Calculated properties

free-standing (110) slab of tetragonal (P42/nmc) HfO₂ with 5 cation layers, indexing cell: 3.6 × 3.6 × 5.2 Å, adsorbates: none, symmetry: constrained by HSE06 on r²SCAN+rVV10 geometries (remark: this method missed its lab check; keeps its phase only while its symmetry is held; the k-mesh can miss a band edge) => ionisation energy (from the bulk band edge, mean of both faces) 9.02 eV
free-standing (112) slab of tetragonal (P42/nmc) ZrO₂ with 8 cation layers, 3.6 × 3.6 × 5.2 Å cell setting, each surface with 1 × (2 N in place of 3 O) per 37 Å² cell by one-shot HSE06 on r²SCAN+rVV10 orbitals and geometries (remark: this method missed its lab check; it may have no barrier to the lower form; only metastable; the k-mesh can miss a band edge) => ionisation energy (from the bulk band edge, face with the higher vacuum level) 6.85 eV, ionisation energy (from the bulk band edge, face with the lower vacuum level) 6.67 eV